Calculated properties

formula	symmetry	system	theory	result
Ir2Co4TaTi	#25	-	PBEsol+DMFT	largest lasting moment of a d shell in the paramagnet 0.461 μB; largest instantaneous moment of a d shell 1.594 μB; mass enhancement of the quasiparticles 1.519
MnCuS2	R-3m	-	PBEsol+DMFT	largest lasting moment of a d shell in the paramagnet 2.090 μB; largest instantaneous moment of a d shell 2.542 μB
C11b niobium disilicide	-	sheared by +6.75% between the [100] and [001] axes	PBEsol+DMFT	largest lasting moment of a d shell in the paramagnet 0.056 μB; largest instantaneous moment of a d shell 1.720 μB; mass enhancement of the quasiparticles 1.067
Sc6FeSe2	P-62m	-	PBEsol+DMFT	largest lasting moment of a d shell in the paramagnet 0.325 μB; largest instantaneous moment of a d shell 1.810 μB; mass enhancement of the quasiparticles 1.077
CoNiZrHf	#216	with the lattice vectors of HfZrRuCo	PBEsol+DMFT	largest lasting moment of a d shell in the paramagnet 0.456 μB; largest instantaneous moment of a d shell 1.525 μB; mass enhancement of the quasiparticles 1.418
Zr2Ti2Se7Te	#6	-	PBEsol+DMFT	largest lasting moment of a d shell in the paramagnet 0.063 μB; largest instantaneous moment of a d shell 1.492 μB; mass enhancement of the quasiparticles 1.081
Ni7Pt	#65	+0.8% (001) biaxial strain	PBEsol+DMFT	largest lasting moment of a d shell in the paramagnet 0.329 μB; largest instantaneous moment of a d shell 1.047 μB; mass enhancement of the quasiparticles 2.140
MoTa5Si8	#38	-	PBEsol+DMFT	largest lasting moment of a d shell in the paramagnet 0.074 μB; largest instantaneous moment of a d shell 1.717 μB; mass enhancement of the quasiparticles 1.013
AuNb	#123	-1% (001) biaxial strain	PBEsol+DMFT	largest lasting moment of a d shell in the paramagnet 0.144 μB; largest instantaneous moment of a d shell 1.759 μB; mass enhancement of the quasiparticles 1.127
ZnFe2RuC	#123	uniaxial strain ∥ [001]: +1.2%	PBEsol+DMFT	largest lasting moment of a d shell in the paramagnet 1.381 μB; largest instantaneous moment of a d shell 2.086 μB; mass enhancement of the quasiparticles 3.659
Zn4CuRu3	#63	-	PBEsol+DMFT	largest lasting moment of a d shell in the paramagnet 0.400 μB; largest instantaneous moment of a d shell 1.478 μB; mass enhancement of the quasiparticles 1.380
MnRh2Se4	C2/m	on the lattice of CoRh2Se4	PBEsol+DMFT	largest lasting moment of a d shell in the paramagnet 4.099 μB; largest instantaneous moment of a d shell 4.182 μB
Ni4Co4Mn	#139	-	PBEsol+DMFT	largest lasting moment of a d shell in the paramagnet 3.175 μB; largest instantaneous moment of a d shell 3.436 μB
GaRuMg	#63	-	PBEsol+DMFT	largest lasting moment of a d shell in the paramagnet 0.085 μB; largest instantaneous moment of a d shell 1.377 μB; mass enhancement of the quasiparticles 1.132
Pt2Ti2VS10	#164	with the lattice vectors of VSn2Pt2S10	PBEsol+DMFT	largest lasting moment of a d shell in the paramagnet 1.354 μB; largest instantaneous moment of a d shell 2.133 μB; mass enhancement of the quasiparticles 2.052
Zn3Ni4	#139	-	PBEsol+DMFT	largest lasting moment of a d shell in the paramagnet 0.143 μB; largest instantaneous moment of a d shell 0.972 μB; mass enhancement of the quasiparticles 1.653
Fe2NbBa3S9	#164	-	PBEsol+DMFT	largest lasting moment of a d shell in the paramagnet 2.872 μB; largest instantaneous moment of a d shell 3.061 μB
Ca3CrN3	Cmcm	on the lattice of Ca3TiN3	PBEsol+DMFT	largest lasting moment of a d shell in the paramagnet 0.972 μB; largest instantaneous moment of a d shell 1.854 μB; mass enhancement of the quasiparticles 3.506
VMgO3	#63	-	PBEsol+DMFT	largest lasting moment of a d shell in the paramagnet 1.016 μB; largest instantaneous moment of a d shell 1.587 μB
Pd6Ti2HfMg3	#65	-	PBEsol+DMFT	largest lasting moment of a d shell in the paramagnet 0.368 μB; largest instantaneous moment of a d shell 1.654 μB; mass enhancement of the quasiparticles 1.201
RhMnP	#189	-	PBEsol+DMFT	largest lasting moment of a d shell in the paramagnet 3.250 μB; largest instantaneous moment of a d shell 3.466 μB
Nb2MoS2Se4	P3m1	+2.4% uniaxial strain along [11-20]	PBEsol+DMFT	largest lasting moment of a d shell in the paramagnet 0.263 μB; largest instantaneous moment of a d shell 1.759 μB; mass enhancement of the quasiparticles 1.167
RuNaO3	#166	-	PBEsol+DMFT	largest lasting moment of a d shell in the paramagnet 0.292 μB; largest instantaneous moment of a d shell 1.614 μB; mass enhancement of the quasiparticles 1.273
V2Al2BaO8	#147	with the lattice vectors of BaAl2Zr2O8	PBEsol+DMFT	largest lasting moment of a d shell in the paramagnet 0.967 μB; largest instantaneous moment of a d shell 1.532 μB
ZnPdLa2P2O2	#115	-	PBEsol+DMFT	largest lasting moment of a d shell in the paramagnet 0.057 μB; largest instantaneous moment of a d shell 0.792 μB; mass enhancement of the quasiparticles 1.024
RhCo3Ni2Pt6	I4/mmm	-	PBEsol+DMFT	largest lasting moment of a d shell in the paramagnet 1.490 μB; largest instantaneous moment of a d shell 1.885 μB; mass enhancement of the quasiparticles 2.612
Ga2Co	#123	-	PBEsol+DMFT	largest lasting moment of a d shell in the paramagnet 0.119 μB; largest instantaneous moment of a d shell 1.368 μB; mass enhancement of the quasiparticles 1.249
VKCs2Cl6	#225	-	PBEsol+DMFT	largest lasting moment of a d shell in the paramagnet 2.019 μB; largest instantaneous moment of a d shell 2.231 μB
CuGa2GeO5	#156	-	PBEsol+DMFT	largest lasting moment of a d shell in the paramagnet 0.004 μB; largest instantaneous moment of a d shell 0.183 μB; mass enhancement of the quasiparticles 1.000
W2Co3PtNi2	Pmm2	on the lattice of Fe2Co3PtNi2	PBEsol+DMFT	largest lasting moment of a d shell in the paramagnet 0.114 μB; largest instantaneous moment of a d shell 1.448 μB; mass enhancement of the quasiparticles 1.199
Zn2Au4FeMn	#123	-	PBEsol+DMFT	largest lasting moment of a d shell in the paramagnet 3.717 μB; largest instantaneous moment of a d shell 3.808 μB
CuMg7O8	#166	-	PBEsol+DMFT	largest lasting moment of a d shell in the paramagnet 0.927 μB; largest instantaneous moment of a d shell 0.963 μB